Calculated properties

1. CHOH* on CH2CHCH2-precovered Ir(211), 1.8 CH2CHCH2 nm⁻², 1.09 nm² cell: rev-vdW-DF2 (remark: this method missed its lab check on clean surfaces) formation energy w.r.t. CH4(g) + H2O(g) + H2(g) 0.47 eV, adsorption energy penalty vs. the clean surface (positive = weaker binding) 0.02 eV
2. amorphous In-Ga-Zn oxide (In:Ga:Zn = 2:1:2), O atom (bonded to 2 Ga and 2 Zn at 1.88 to 2.20 Å), defect-free, quenched sample 7: HSE06 on r2SCAN geometries (remark: such values missed their lab check; a learned potential made the glass) ¹⁷O quadrupole coupling constant (C_Q) -4.42 MHz
3. zinc-blende GaP (space group F-43m), Te on P's site next to a vacancy of P, charge +2, atom: Te with 4 Ga at 2.63 to 2.82 Å, part of the defect: HSE06 ΔSCF on r2SCAN geometries (remark: such values missed their lab check, which had only other elements; one k-point can split like atoms by about 0.3 eV) Te 3d binding energy minus that of tellurium substituting for phosphorus in charge state +1 0.12 eV
4. amorphous In-Ga-Zn oxide (In:Ga:Zn = 1:4:1), O atom (bonded to 3 Ga; 3.46 Å from the defect) at an O vacancy (charge +2; the missing O was bonded to 2 Ga and 1 Zn; nearest metals Ga at 1.6 Å, Ga at 2.4 Å, Zn at 2.7 Å, Ga at 3.0 Å and Ga at 3.5 Å): HSE06 on r2SCAN geometries (remark: such values missed their lab check; a learned potential made the glass; includes a lasting rearrangement of the glass) ¹⁷O quadrupole coupling constant (C_Q) 6.28 MHz
5. otherwise H-terminated Si(001)-(2×1), reaction C3H7* → H* + C3H6(g) (β-hydride elimination; the group's β H atom goes to the Si atom that bore the alkyl) at the two atoms of one dimer (Si-C3H7 and Si-H), 2.36 nm² cell: r2SCAN+rVV10 surface-normal dipole of the simulation cell at the TS minus that of the surface before reaction (positive outwards) 0.39 e Å, net charge on the reacting Si atom from Hirshfeld population analysis of the transition state 0.12 e, net charge on the reacting H atom from Hirshfeld population analysis of the transition state -0.10 e, reaction-induced change in the cell's outward surface dipole, with any gaseous byproduct removed, relative to the surface before the step -0.14 e Å
6. α-cristobalite SiO2(101) with a single-silanol density of 4.9 nm⁻², band of the Si-O stretch of OH bonded to Si (mixed with the motion of the slab's own bonds; bend of OH bonded to Si; the higher in wavenumber of 2 such; 2 modes per cell) at the reacting site after the step O-H* + SiMe3(NEt2) → O-SiMe2(NEt2)* + CH4, 1.6 nm² cell: DFT (PBEsol) (remark: not checked against measurements; the product may have lower forms; rough, from few k-points) absolute IR intensity A per cell (E ∥ surface, both directions summed) 210 km/mol
7. wurtzite ZnO (space group P63mc), As on Zn's site, net spin 0 μB at charge +3 and 1 μB at charge +2: DD-r2SCAN (remark: one charge is never the lowest (negative U)) mass-weighted displacement ΔQ between charge states +3 and +2 2.70 amu^½ Å, maximum displacement of any atom between the q = +3 and q = +2 geometries 0.22 angstrom
8. wurtzite-structure AlN with 25% of its cation sites occupied by Fe, stress-free, one quasi-random Al36Fe12N48 cell: r2SCAN+rVV10 (remark: an electronic state is unsure) Bader charge of Al (average) 2.50 e, Bader charge of Fe (average) 1.55 e, Bader charge of N (average) -2.26 e
9. decomposition of adsorbed Mo(NH2)(HI)I2 to adsorbed Mo(NH2)I2 and HI over the Mo/N-terminated (001) surface of β-Mo2N: RPBE//rev-vdW-DF2 (remark: this method puts whole depositions too far uphill; close to its periodic image, so may depend on the cell's size; the program warned about an electronic state) energy of reaction with all species adsorbed separately -0.40 eV
10. aqueous cleavage of the Si-O bond of Si(OH)F2-OH by F⁻ with NH4⁺, 3 further explicit waters, etchant at 1 mol/L, its parts already together, an alternative to the lowest path found, associative path: LC-ωPBE-D3(BJ)/SMD//B3LYP-D4 (remark: this method missed its lab check) Gibbs free energy barrier at 25 °C (largest rise from the reactants or any preceding minimum) 63.8 kJ mol⁻¹
11. Al substituting for W adjacent to V_Se in free-standing monolayer 2H-WSe2: rev-vdW-DF2 (remark: such values missed their lab check) (+1/0) defect level above the top of the valence band 0.01 eV, (+1/0) defect level below the bottom of the conduction band 1.59 eV, ε(+1/0) − E_vac -5.30 eV, (0/−1) defect level above the top of the valence band 0.85 eV, (0/−1) defect level below the bottom of the conduction band 0.75 eV, ε(0/-1) − E_vac -4.46 eV
12. the reaction Ru(C6H6)(chd)* → Ru(chd)* + C6H6* on Al-terminated RuAl(100) precovered with 16.1 H per nm², 1.61 nm² cell, chd: 1,3-cyclohexadiene: harmonic transition-state theory on RPBE//rev-vdW-DF2 (remark: any barrier to entering the layer is left out; DFT didn't follow the whole path; may be too fast, as any rise to the separated fragments isn't counted) log10(reaction probability per collision from the gas) at 300 °C, site blocking by the layer ignored -15.6